First-principles data

the Mg-Ir-Ag compound Mg2IrAg2 in I4/mmm was studied in r2SCAN, where its principal component of the electric field gradient at the magnesium site equals 0.86 ×10²¹ V/m², its EFG asymmetry parameter η at the Mg site equals 0.00, its absolute value of the nuclear quadrupole coupling constant of magnesium equals 4.12 MHz, its position of the highest-frequency peak in the magnesium NQR spectrum equals 1.24 MHz, its principal component of the electric field gradient at the silver site equals -3.94 ×10²¹ V/m² and its EFG asymmetry parameter η at the Ag site equals 0.00.
NaAlI4 (sodium aluminum iodide) in Pnma was studied in r²SCAN+rVV10, where its principal component of the electric field gradient at the sodium site equals -0.35 ×10²¹ V/m², its EFG asymmetry parameter η at the Na site equals 0.89, its absolute value of the nuclear quadrupole coupling constant of sodium equals 0.884 MHz, its position of the highest-frequency peak in the sodium NQR spectrum equals 0.497 MHz, its principal component of the electric field gradient at the aluminum site equals 0.52 ×10²¹ V/m² and its EFG asymmetry parameter η at the Al site equals 0.96.
Within r²SCAN+rVV10, Rb3Ca2SnCl9 (rubidium calcium tin chloride) in P-3m1 is found to have a principal component of the electric field gradient at the calcium site of 0.053 ×10²¹ V/m², an EFG asymmetry parameter η at the Ca site of 0.00, an absolute value of the nuclear quadrupole coupling constant of calcium of 0.052 MHz, a position of the highest-frequency peak in the calcium NQR spectrum of 0.011 MHz, a principal component of the electric field gradient at the tin site of -0.199 ×10²¹ V/m² and an EFG asymmetry parameter η at the Sn site of 0.00.
the Y-Pd-Pt compound YPdPt in Cmcm was studied in r2SCAN, where its principal component of the electric field gradient at the yttrium site equals -5.17 ×10²¹ V/m², its EFG asymmetry parameter η at the Y site equals 0.17, its principal component of the electric field gradient at the palladium site equals -13.8 ×10²¹ V/m², its EFG asymmetry parameter η at the Pd site equals 0.97, its absolute value of the nuclear quadrupole coupling constant of palladium equals 221 MHz and its position of the highest-frequency peak in the palladium NQR spectrum equals 58.7 MHz.